{"formula": "Cs2AgInCl6 double perovskite", "sg": "Fm-3m", "case": "+4.5% biaxial strain in the (001) plane", "xc": "PET-OMAD-S (machine-learned potential)", "E_strain [meV per atom]": 13.13, "mean in-plane stress σ_∥ (positive = tensile) [GPa]": 1.361}
{"formula": "spinel cadmium indium selenide", "case": "uniaxial [111] strain of +0.8%", "xc": "PET-OMat-S (machine-learned potential)", "E_strain [meV per atom]": 0.352, "uniaxial normal stress (compression negative) [GPa]": 0.539}
{"formula": "Ge2Si", "sg": "Imma", "case": "+2.25% [001]/[100] shear strain", "xc": "GFN1-xTB (tight binding)", "E_strain [meV per atom]": 1.690, "shearing stress (τ) [GPa]": 1.026}
{"formula": "Pb2BiNbO6", "sg": "Amm2", "case": "under biaxial strain of -1% in the (010) plane", "xc": "RPBE", "remark": "doubtful: it relaxed to a cell whose proportions differ from the given one's by over 8%", "E_strain [meV per atom]": 0.832, "mean in-plane stress σ_∥ (positive = tensile) [GPa]": -0.717}
{"formula": "Pb8S6SeTe", "sg": "R-3m", "case": "-0.5% uniaxial strain along [0001]", "xc": "WC", "E_strain [meV per atom]": 0.108, "uniaxial normal stress (compression negative) [GPa]": -0.253}
{"formula": "Mo2N", "sg": "I41/amd", "case": "+2% biaxial strain in the (110) plane, other dimensions held", "xc": "PET-OMat-S (machine-learned potential)", "E_strain [meV per atom]": 17.59, "mean in-plane stress σ_∥ (positive = tensile) [GPa]": 11.10}
{"formula": "Fe6Co6PtNi", "sg": "P4mm", "case": "uniaxially strained by +3% along [100], zero transverse strain", "xc": "EAM (force field)", "E_strain [meV per atom]": 6.931, "uniaxial normal stress (compression negative) [GPa]": 6.288}
{"formula": "lithium hydride", "sg": "Fm-3m", "case": "uniaxial [110] strain of +3%", "xc": "MACE-MPA-0 (machine-learned potential)", "E_strain [meV per atom]": 2.000, "uniaxial normal stress (compression negative) [GPa]": 2.579}
{"formula": "Ti4MoAl3", "sg": "Cm", "case": "under biaxial strain of -2% in the (100) plane", "xc": "r²SCAN", "E_strain [meV per atom]": 9.616, "mean in-plane stress σ_∥ (positive = tensile) [GPa]": -4.308}
{"formula": "In2Ga2AlAs5", "sg": "Imm2", "case": "under biaxial strain of +1.2% in the (001) plane", "xc": "GGA-PBEsol", "E_strain [meV per atom]": 1.955, "mean in-plane stress σ_∥ (positive = tensile) [GPa]": 1.074}
{"formula": "CdInAlO4", "sg": "R3m", "case": "under biaxial strain of +0.75% in the (0001) plane", "xc": "SevenNet-l3i5 (machine-learned potential)", "E_strain [meV per atom]": 0.936, "mean in-plane stress σ_∥ (positive = tensile) [GPa]": 1.552}
{"formula": "NiAs-type nickel antimonide", "case": "uniaxial [0001] strain of +1%", "xc": "MACE-MPA-0 (machine-learned potential)", "E_strain [meV per atom]": 0.798, "uniaxial normal stress (compression negative) [GPa]": 1.420}